With PBE0-D3(BJ), we obtain for the gas-phase reaction Ge(nPr)Cl3 → GeCl3 + nPr a Ge-C distance to the leaving ligand in the reactant of 1.929 Å, a total Wiberg-Mayer bond order to the leaving ligand of 0.88, a relaxed force constant of the bond that breaks of 262 N/m, a Bader charge on the leaving ligand in the reactant of -0.21 e and an electronic dissociation energy to unrelaxed fragments of 350 kJ/mol.

Calculations on the gas-phase reaction AlMe2Cl(C2H4) → AlMe2Cl + C2H4 with ωB97M-V//PBE0-D3(BJ) (remark: this method missed its lab check; a ligand is only loosely held) yield a bond dissociation enthalpy at 298 K of 38.2 kJ/mol, a Gibbs energy of reaction at 298 K and 1 bar of -6 kJ/mol, a Gibbs energy of reaction at 500 K and 1 bar of -36 kJ/mol and a Gibbs energy of reaction at 700 K and 1 bar of -64 kJ/mol.